| Formula | Symmetry | Case | Method | Smallest direct quasiparticle gap from G0W0 on top of HSE06, including SOC [eV] | Minimum direct gap minus fundamental gap (G0W0 on HSE06, with spin-orbit coupling) [eV] |
|---|---|---|---|---|---|
| Zn3BeO4 | I-42m | start: HSE06 | G₀W₀@HSE06 (with r2SCAN's spin-orbit coupling added) | 4.46 | 0.00 |
| In3GaN4 | Cm | start: HSE06 | G₀W₀@HSE06 (with r2SCAN's spin-orbit coupling added) | 1.31 | 0.00 |
| Hf(CN$_2$)$_2$ (hafnium carbodiimide) | No. 60 | start: HSE06 | G₀W₀@HSE06 (with r2SCAN's spin-orbit coupling added) | 5.01 | 0.00 |
| Cs$_7$I$_3$O$_2$ | No. 65 | start: HSE06 | G₀W₀@HSE06 (with r2SCAN's spin-orbit coupling added) | 2.92 | 0.00 |
| β-niobium oxynitride | - | start: HSE06 | G₀W₀@HSE06 (with r2SCAN's spin-orbit coupling added) | 2.92 | 0.11 |